{"compound": "intermetallic Nb8Ni3Ru", "space_group": "No. 12", "system": "under biaxial strain of -1% in the (001) plane", "method": "r²SCAN", "volume [Å³ per atom]": 15.6}
{"compound": "intermetallic ScHf4", "space_group": "No. 87", "method": "GGA-PBEsol", "volume [Å³ per atom]": 21.7}
{"compound": "MgSnO2", "space_group": "I4mm", "method": "rVV10", "volume [Å³ per atom]": 17.6}
{"compound": "Mg4Sc4ZnNi", "space_group": "Cmmm", "method": "GGA-PBEsol", "volume [Å³ per atom]": 20.3}